{"compound": "Ba2PCl", "space_group": "R-3m", "method": "r²SCAN", "formation energy per atom [eV atom⁻¹]": -1.97}
{"compound": "Mg5In", "space_group": "R32", "method": "r²SCAN", "formation energy per atom [eV atom⁻¹]": -0.06}
{"compound": "BaCaLaBiO6", "space_group": "P42/nnm", "method": "r²SCANh", "formation energy per atom [eV atom⁻¹]": -2.60}
{"compound": "Sc3Ir5Si2", "space_group": "P4/mbm", "method": "r²SCAN+rVV10", "formation energy per atom [eV atom⁻¹]": -1.03}
{"compound": "Dy4Fe2N7", "space_group": "C2/m", "method": "r²SCAN", "formation energy per atom [eV atom⁻¹]": -1.15}
{"compound": "HfTiB4", "space_group": "P6/mmm", "method": "r²SCAN", "formation energy per atom [eV atom⁻¹]": -1.09}
{"compound": "Ti4In2ON", "space_group": "P-3m1", "method": "r²SCAN", "formation energy per atom [eV atom⁻¹]": -1.32}
{"compound": "ScMnPt2", "space_group": "P4/mmm", "method": "r²SCAN", "formation energy per atom [eV atom⁻¹]": -1.05}
{"compound": "Sc2SiTe", "space_group": "P63/mmc", "method": "r²SCAN", "formation energy per atom [eV atom⁻¹]": -1.09}
{"compound": "NaNb6Te8", "space_group": "P-3", "method": "r²SCAN+rVV10", "formation energy per atom [eV atom⁻¹]": -0.60}
{"compound": "Li4P2O7", "space_group": "P-1", "method": "HSE", "formation energy per atom [eV atom⁻¹]": -2.47}
{"compound": "CeCoIn5", "space_group": "P4/mmm", "method": "r²SCAN", "formation energy per atom [eV atom⁻¹]": -0.33}
{"compound": "Mg5Hf3", "space_group": "P4/mmm", "method": "r²SCAN+rVV10", "formation energy per atom [eV atom⁻¹]": 0.03}
{"compound": "Zr2Ni2Cu", "space_group": "Immm", "method": "r²SCAN", "formation energy per atom [eV atom⁻¹]": -0.35}
{"compound": "Zr3AsTe3", "space_group": "P21/m", "method": "r²SCAN+rVV10", "formation energy per atom [eV atom⁻¹]": -1.14}
{"compound": "YCu6O8", "space_group": "Fm-3m", "method": "r²SCAN", "formation energy per atom [eV atom⁻¹]": -1.25}
{"compound": "Hf3PdC", "space_group": "Cmcm", "method": "r²SCAN", "formation energy per atom [eV atom⁻¹]": -0.76}
{"compound": "Sr7Pa4WF44", "space_group": "P1", "method": "r²SCAN", "formation energy per atom [eV atom⁻¹]": -3.66}
{"compound": "CoNb8Mo3O32", "space_group": "P1", "method": "r²SCAN", "formation energy per atom [eV atom⁻¹]": -2.40}
{"compound": "FeSi-type RuGe", "method": "GGA-PBEsol", "formation energy per atom [eV atom⁻¹]": -0.32}
{"compound": "Na2CdSnS4", "space_group": "I-4", "method": "r²SCAN", "formation energy per atom [eV atom⁻¹]": -0.96}
{"compound": "Ta5Ru3", "space_group": "Cmmm", "method": "r²SCAN", "formation energy per atom [eV atom⁻¹]": -0.36}
{"compound": "LaLuO2", "space_group": "R-3m", "method": "r²SCAN+rVV10", "formation energy per atom [eV atom⁻¹]": -3.20}
{"compound": "Y5Ge2Sb2", "space_group": "Cmce", "method": "r²SCAN+rVV10", "formation energy per atom [eV atom⁻¹]": -1.17}